Computed values

amorphous indium gallium zinc oxide with an atomic ratio of In:Ga:Zn = 1:1:4, Zn atom (bonded to 4 O; to 5 O without the defect; 2.57 Å from the defect) at an O vacancy holding two H (charge 0; as two H on metals; the missing O was bonded to 1 In, 1 Ga and 2 Zn; nearest metals Ga at 1.8 Å, Zn at 2.1 Å, In at 2.4 Å, Zn at 2.6 Å and Ga at 3.3 Å)
functional: HSE06 on r2SCAN geometries
remark: such values missed their lab check; a learned potential made the glass
⁶⁷Zn quadrupolar coupling constant C_Q: 20.8 MHz

GaAs, Si_Ga-N_As complex, charge 0, spin 1/2, about Cs symmetry, nucleus: Ga with 1 N at 2.16 Å and 3 As at 2.50 to 2.51 Å, 3.34 Å from the atom with the most spin, mean of 2 alike
functional: PBEsol on HSE06 geometries
remark: this charge is never the stable one; probably depends on the cell's size
N↑ − N↓ in the atom's Voronoi cell: 0.057 electrons

amorphous indium gallium zinc oxide with an atomic ratio of In:Ga:Zn = 3:2:1, Ga atom (bonded to 5 O; 2.66 Å from the defect) at an O vacancy holding two H (charge +2; as one H on metal and a hydroxyl; the missing O was bonded to 2 In and 2 Ga; nearest metals Ga at 1.7 Å, In at 2.3 Å, In at 2.4 Å, Ga at 2.6 Å and In at 3.5 Å)
functional: DFT-r2SCAN
remark: not checked against measurements; a learned potential made the glass; without the cell's charged background, about 0.2 eV higher per unit of positive charge; with the core hole its sign may differ
initial-state Ga 1s binding energy relative to the average for gallium in the defect-free film: 0.21 eV
Ga 1s BE shift (initial state only, same atom, defective minus pristine): 0.45 eV

the aqueous cleavage of the In-N bond of InCl2(H2O)-NHIn(OH)2(H2O) (a cluster model of InN) by H3PO4, 3 further explicit waters, etchant at 1 mol/L, a path on which the metal first binds the new group
functional: ωB97M-V/SMD//B3LYP-D4
remark: this method missed its lab check; includes the metal's uptake of water; the metal may hold too few waters; forms with a further bridge, which can be much lower, were left out
relative free energy of the product complex (PC) at 25 °C, with the sum of the isolated reactants set to zero: -93.4 kJ/mol

gas-phase reaction Al(CH3CH(CH3)O)(CH3)2 + SiF(OSiH3)3 → Al(CH3CH(CH3)O)(CH3)F + Si(CH3)(OSiH3)3, second reactant: a molecular model of a fluoride; surface modeled: silica
functional: ωB97X-D3(BJ)
length of the new aluminum–fluorine bond in the first reaction product: 1.66 Å
Mayer bond order (MBO) of the newly formed Al–F bond in the first product: 1.05
Al Hirshfeld charge (first product): 0.67 e
Si-C distance (new bond, second product): 1.84 Å
Mayer bond order of the new Si-C bond in the second product: 1.22
Hirshfeld net atomic charge on the silicon atom at the site of reaction in the second product: 0.57 e

trigonal Ta₂C [P-3m1, no. 164], chromium impurity atoms dissolved, rich limits set by the pure elements or spontaneous vacancies, ignoring other compounds
functional: optB86b-vdW on r2SCAN geometries
remark: not checked against measurements
equilibrium activation energy for diffusion by the interstitial mechanism, relative to its most stable site (Ta-rich limit): 6.27 eV
equilibrium activation energy for diffusion by the interstitial mechanism, relative to its most stable site (C-rich limit): 7.26 eV

monoclinic HfO₂, Si_Hf-C_O complex, on the O site with 4 Hf neighbours at a mean 2.20 Å, net spin 0 μB at charge +2 and 1 μB at charge +1, in a metastable form at charge +2
functional: HISS
remark: it has rearranged away from the named sites; one charge is never the lowest (negative U); the host also self-traps holes; such values missed their lab check
Eem^vert (h⁺ capture, initial q = +1): 1.54 eV
E_abs for hole photoemission to the valence band from q = +2 (vertical): 4.24 eV

(101) surface of α-cristobalite SiO₂ with 4.9 Q³ silanols/nm², band of the Mo-N stretch of N bonded to C and Mo (mixed with the C-N stretch of N bonded to C and Mo; rock of CH3 bonded to C; one mode per cell) at the reacting site after the step O-H* + Mo(NtBu)2(NMe2)2 → O-Mo(NtBu)2(NMe2)* + HNMe2, 1.6 nm² cell
functional: DFT-PBEsol
remark: not checked against measurements; the product may have lower forms; rough, from few k-points
IIR per cell (in-plane, x + y): 85 km/mol